First-principles data

(110) cadmium germanium phosphide chalcopyrite surface, 6.1 Å thick film; HSE06@PBE; calculated smallest direct gap: 1.271 eV; vs measured: bulk CdGeP2 (I-42d): band gap 1.8 eV (0 K)